Calculated properties

## Y3Ge2S3 (I4/mmm)
a learned potential, on a structure that the potential relaxed and DFT didn't results
volume by a learned potential, on a structure that it relaxed and DFT didn't: 21.21 Å³ per atom
formation energy by a learned potential, on a structure that it relaxed and DFT didn't: -1.810 eV per atom
energy above rivals by a learned potential, on a structure that it relaxed and DFT didn't: -25 meV per atom

## potassium metal (K) (P63/mmc)
r2SCAN+rVV10 results
density: 0.87 g/cm³
cohesive energy: 0.92 eV/atom
states at Fermi level: 0.749 per eV per atom
measured: K (Im-3m): density 862 kg/m³ (293 K), cohesive energy 0.93 eV per atom (heat of sublimation)

## ZrMgAc2O6 (P21/c)
PBEsol results
density: 8.14 g/cm³

## HfSb (Cmcm)
r2SCAN results
formation energy: -0.62 eV per atom

## K2NaB3F12 (P212121)
r2SCAN results
electronic permittivity: 1.68

## NaGeCl3 (R3c)
r2SCAN+rVV10 results
formation energy: -1.41 eV per atom

## SrMg4Ga3 (P4/mmm), wavelength: 800, thickness: 10
PBEsol, from the optical spectrum results
plasma energy of the free electrons: 4.83 eV

## ZnCu2Sr (R-3m)
PBEsol results
magnetic moment: 0.00 μB per atom

## cesium platinide (Cs2Pt) (P-3m1)
r2SCAN results
magnetic moment: 0.00 μB per atom

## Rb2Sn2O3 (R-3m)
r2SCAN+rVV10 results
density: 4.78 g/cm³
energy above competing phases: -53 meV/atom
cohesive energy: 4.07 eV/atom

## Tl2PdCl4 (P4/mmm)
HSE06 results
calculated band gap: 2.09 eV

## Hf3ScBN3 (Pm-3m)
isotropic Eliashberg theory in PBEsol results
superconducting temperature by isotropic Eliashberg theory: 0.0 K